Calculated properties

triclinic PbAu₂O₅ in P1 | r2SCAN+rVV10 (remark: the magnetic order is undecided) | largest atomic moment: 0.59 μB | magnetisation: 0.02 T | size of the spin polarisation at Fermi level: 67 % | lead of parallel spins over the best other order: -2 meV per magnetic atom
orthorhombic LaSc₃Si₃ in Pnma | r²SCAN (remark: the magnetic order is undecided) | largest atomic moment: 0.18 μB | magnetisation: 0.00 T | size of the spin polarisation at Fermi level: 0.00 % | lead of parallel spins over the best other order: -1 meV per magnetic atom
Sr2BiFeO6 in P21/m | r2SCAN+U | largest atomic moment: 3.96 μB | magnetisation: 0.00 T | lead of parallel spins over the best other order: -129 meV per magnetic atom
orthorhombic Cr₂ZnGe in Cmcm | r²SCAN | largest atomic moment: 3.37 μB | magnetisation: 0.00 T | size of the spin polarisation at Fermi level: 0.00 % | lead of parallel spins over the best other order: -256.2 meV per magnetic atom
orthorhombic Nb₅VS₈ in Pbam | r²SCAN | largest atomic moment: 2.18 μB | magnetisation: 0.00 T | size of the spin polarisation at Fermi level: 0.00 % | lead of parallel spins over the best other order: -149 meV per magnetic atom
monoclinic La₂IrO₄ in C2/m | r²SCAN (remark: the magnetic order is undecided) | largest atomic moment: 0.46 μB | magnetisation: 0.00 T | size of the spin polarisation at Fermi level: 0.00 %
rhombohedral Ti₄Fe₂Ru₇Al in R-3m | r²SCAN | largest atomic moment: 3.32 μB | magnetisation: 0.00 T | size of the spin polarisation at Fermi level: 0.00 % | lead of parallel spins over the best other order: -15 meV per magnetic atom
tetragonal AlWO₄ in I4₁md | r²SCAN | largest atomic moment: 0.40 μB | magnetisation: 0.00 T | lead of parallel spins over the best other order: -10.2 meV per magnetic atom
triclinic Fe₂(SeO₃)₃ in P1 | r2SCAN+U+rVV10 | largest atomic moment: 3.90 μB | magnetisation: 0.00 T | lead of parallel spins over the best other order: -20.5 meV per magnetic atom
PmUSn3 in P4/mmm | r²SCAN (remark: 4f moments left out; the magnetic order is undecided) | largest atomic moment: 2.95 μB | magnetisation: 0.00 T | size of the spin polarisation at Fermi level: 0.00 % | lead of parallel spins over the best other order: -1 meV per magnetic atom
cubic Cs₂MoCl₆ in Fm-3m | r2SCAN+U+rVV10 (remark: the magnetic order is undecided) | largest atomic moment: 1.45 μB | magnetisation: 0.09 T | lead of parallel spins over the best other order: 0.0 meV per magnetic atom
Cu2RhTiO6 in P21 | r²SCAN | largest atomic moment: 0.56 μB | magnetisation: 0.00 T | size of the spin polarisation at Fermi level: 0.00 % | lead of parallel spins over the best other order: -48 meV per magnetic atom